Simulation summary

With HSE06, we obtain for ordered KAl0.5In0.5O2 (P2/m) a calculated band gap of 4.4 eV.